Within DFT-PBEsol, ordered Si$_{0.5}$Ge$_{2.5}$N$_4$ (space group #6) is found to have an E$_f$ of -0.40 eV atom⁻¹.
GaGeSbS$_4$ (space group #119) was studied in DFT (LDA), where its E$_f$ equals -0.34 eV atom⁻¹.
ordered Sc$_{0.75}$In$_{0.25}$N (space group #12) (C2/m order with 42% unlike pairs) was studied in DFT-PBEsol, where its E$_f$ equals -1.72 eV atom⁻¹.
Ta$_6$O$_{13}$ (space group #12) was studied in DFT-PBE, where its E$_f$ equals -2.66 eV atom⁻¹.